| crystal | case | functional | remark | result |
|---|---|---|---|---|
| fcc Cu Σ5(310)[001] symmetric tilt grain boundary with substitutional Ag | silver at an areal density of one atom per 0.20 nm² of interface, tensile loading normal to the interface at 0 K, transverse lattice held constant, 40-site bicrystal with a minimum width of 3.6 Å and interfaces 12 Å apart, strain based on the impurity-free bicrystal's length | r2SCAN meta-GGA | not fully relaxed | radius of the largest cavity at a strain of 18%, from its centre to the nearest nucleus 2.6 Å; peak sideways sliding between neighbouring atoms at ε = 18% 0.4 Å |
| interstitial O at the Σ3 (111)[1-10] symmetric tilt grain boundary in bcc W | one O atom per 0.17 nm² of boundary, pulled along its normal at 0 K with the lateral lattice held, 30-site bicrystal 4.5 Å across at its narrowest with boundaries 14 Å apart, strain counted from the clean bicrystal's length | r2SCAN meta-GGA | not fully relaxed | radius of the largest cavity at a strain of 12%, from its centre to the nearest nucleus 2.6 Å; peak sideways sliding between neighbouring atoms at ε = 12% 1.5 Å |